Simulation summary

monoclinic Ag4In3Sn3 in P2/c, no. 13; DFT (PBEsol); formation energy: 0.03 eV/atom
trigonal ordered Ga0.5Sc0.5N in P-3m1, no. 164; r2SCAN+rVV10; formation energy: -1.25 eV/atom
monoclinic Mn2CrS6 in C2/m, no. 12; rev-vdW-DF2; formation energy: -0.69 eV/atom
triclinic C6H12N4O8Sn in P-1, no. 2; rVV10; formation energy: -0.33 eV/atom
rhombohedral MnIn2AlO6 in R3, no. 146; DFT-LDA (remark: doubtful: it includes the strain energy of another functional's geometry); formation energy: -2.20 eV/atom
Ni4AgCu in Amm2; DFT (PBEsol); formation energy: 0.18 eV/atom
trigonal Sc3TaSn2 in P-3m1, no. 164; DFT (PBEsol); formation energy: -0.46 eV/atom
trigonal LaScCu2Ni2 in P-3m1, no. 164; RPA@r2SCAN; formation energy: -0.25 eV/atom
monoclinic Cu2InAlO4 in P2/m, no. 10; DFT (PBEsol); formation energy: -1.61 eV/atom
monoclinic Sn2GeZnS4 in Pm, no. 6; rVV10; formation energy: -0.58 eV/atom
FePdSb in P4/nmm; r2SCAN meta-GGA; formation energy: -0.16 eV/atom
orthorhombic HfRuNiSi2 in Cccm, no. 66; DFT-LDA; formation energy: -0.78 eV/atom
tetragonal HgPb3S2SeTe in I4mm, no. 107; PET-MAD-S 1.6 (machine-learned potential); formation energy: -0.49 eV/atom
Li2SnGeSe4 in I-42m; DFT (PBEsol); formation energy: -0.67 eV/atom
orthorhombic IrCo3Ni in Imm2, no. 44; HSE06 hybrid DFT (remark: doubtful: it includes the strain energy of another functional's geometry); formation energy: -0.01 eV/atom
trigonal WSn2S4Se2 in P3m1, no. 156; r2SCAN+D3(BJ); formation energy: -0.33 eV/atom